First-principles data

[r2SCAN] CrMgO4 (space group C2/m): ΔHf = -2.26 eV/atom; vs expt.: CrMgO4 (phase not stated): formation enthalpy -321.1 kcal/mol, or -2.321 eV/atom (298 K)